crystal, space group, system, theory, result
Ti3RuCoCu, I4/mmm, I4/mmm order with 100% unlike pairs, MACE-MPA-0 (machine-learned potential), bulk modulus 151 GPa
HfTaSeTe3, Pm, +1% biaxial strain in the (001) plane, r2SCAN+rVV10, lattice constant a 6.595 Å; lattice constant b 3.799 Å; lattice constant c 6.678 Å; density 8.150 g/cm³; mean distance to the nearest neighbour 2.725 Å; shortest distance from Se to its first shell of neighbours 2.629 Å